Calculated properties

r2SCAN+rVV10 with HSE06 band edges predicts that LaOI on BiOBr has an electron barrier from the lower sheet into the upper of 2.38 eV.
r2SCAN+rVV10 with HSE06 band edges gives TeO2 on SnSe2 an electron barrier from the lower sheet into the upper of 2.08 eV.
r2SCAN+rVV10 with HSE06 band edges predicts that a WS2/TiNBr heterobilayer has an electron barrier from the lower sheet into the upper of 1.54 eV.
r2SCAN+rVV10 with HSE06 band edges gives a BiI3/GaGeTe heterobilayer an electron barrier from the lower sheet into the upper of -0.912 eV.